HSE06 gives tetragonal V2Co2Zn [P4/mbm] (remark: doubtful: it includes the strain energy of another functional's geometry) an E_f of 0.14 eV/atom.